We ran ωB97M-V//ωB97X-D3(BJ) on gaseous MoCl5(NHMe) (name: pentachloro(methylamido)molybdenum) and found that its N 2p character of the vertically ionized orbital is 43 %, its Cl 3p character of the vertically ionized orbital is 38 %, its Mo 4d character of the vertically ionized orbital is 10 %, its H 1s character of the vertically ionized orbital is 6 % and its RMS radius of the vertically ionized orbital is 2.1 Å.